| compound | symmetry | system | experimental value | functional | remark | result |
|---|---|---|---|---|---|---|
| PtAl3 (1 0 0) | Pnma | d_slab = 10.2 Å | - | HSE06 | - | work function 4.24 eV |
| cubic perovskite RbNiF3 | - | neutral native Rb interstitial (Rb_{i}), 30-atom supercell | - | LDA+U | doubtful | net spin moment of the cell 0.000 μB; largest spin moment on one atom 1.695 μB |
| Co10CuNi | Cm | - | - | r2SCAN | - | volume 10.7 Å³/atom |
| WMo2Ge3Si3 | Cm | neutral Mo vacancy defect (v_{Mo}) (next to 6 Ge and 4 Si), 27-atom supercell | - | r2SCAN | - | density of states within about 0.4 eV of the Fermi level 0.162 states/eV per atom |
| AsP | P2/m | sheet, 3 layers | - | rVV10 | - | density of states within about 0.2 eV of the Fermi level 0.185 states/eV per atom |
| LaAu2ZnGa | I-4m2 | - | - | PBEsol | without LO-TO splitting | highest zone-center phonon frequency 182 cm-1 |
| Sc4TiIr5 (1 1 0) | P4/mmm | d_slab = 6.5 Å | - | HSE06 | - | theoretical band gap 0.00 eV |
| MoPd4 (10-11) | R-3m | d_slab = 9.5 Å | - | MACE-MPA-0 (machine-learned potential) | - | surface energy 1.70 J/m2 |
| Sn4Ge3Si3 | Imm2 | - | - | SevenNet-0 (machine-learned potential) | - | formation energy 0.09 eV/atom |
| Zr2Pt3PdSi4 | P-4m2 | neutral Si vacancy defect (v_{Si}) (site 2 of 3), 40-atom supercell | - | r2SCAN | - | density of states within about 0.4 eV of the Fermi level 0.417 states/eV per atom |
| AuAg12Sn6 | R-3 | - | - | HISS | - | density of states within about 0.4 eV of the Fermi level 0.239 states/eV per atom |
| L21 MnRh2Al (1 1 0) | - | d_slab = 6.3 Å | - | r²SCAN+rVV10 | - | surface energy 2.42 J/m2 |
| stannite Cu2ZnGeSe4 | I-42m | Sn-for-Se substitution (Sn_{Se}), 1 out of 16 | - | N12 | doubtful: it includes the strain energy of another functional's geometry | substitution energy 1.97 eV |
| Sr2Zn2P3 | P-1 | Pb substituting for P (4-fold site), 1 in 12 | - | PBEsol+D3 | doubtful: it includes the strain energy of another functional's geometry | substitution energy 2.48 eV |
| MgLa2Zn3In4 | P-4m2 | neutral In-on-Zn antisite (4-fold site), 30-atom cell, from the pure elements | - | PBEsol | - | formation energy -0.26 eV |
| RhSbO4 | I41md | - | - | PBEsol | - | formation energy -1.17 eV/atom |
| CaPb2Te3 | - | (010)-oriented slab, ca. 10 Å thick | - | PBEsol | - | ionization energy 4.50 eV |
| RhPt2Ni5 | I4/mmm | - | - | r²SCAN+rVV10 | - | volume 12.2 Å³/atom |
| ScPd6Ga2 (1 1 0) | C2/m | d_slab = 7.7 Å | - | r²SCAN+D3(BJ) | - | surface energy 1.86 J/m2 |
| Ca2Au3Al4Si2 (1 1 0) | Cmmm | d_slab = 8.1 Å | - | r2SCAN | - | surface energy 1.12 J/m2 |
| ZrTa5Mo6 (0 0 1) | Immm | d_slab = 13.6 Å | - | r2SCAN | - | theoretical band gap 0.00 eV |
| ZnTe | P63mc | (10-10) surface, 11.1 Å film | bulk ZnTe (phase not stated): band gap 2.26 eV (300 K, direct; zincblende and wurtzite not distinguished) | r2SCAN | - | theoretical band gap 1.75 eV |
| NaGaO2 | I-42d | (110) surface, 3.7 Å film | - | HSE06 | - | mean distance to the nearest neighbour 1.925 Å; distance between the film's outermost nuclei 2.567 Å; shortest distance between two atoms 1.845 Å |
| Ga3P2As | Pm | Te substituting for As (site 1 of 2), 12.5% Te | - | HSE06 | - | theoretical widest gap near the Fermi level 1.977 eV; theoretical gap between filled and empty levels 0.000 eV |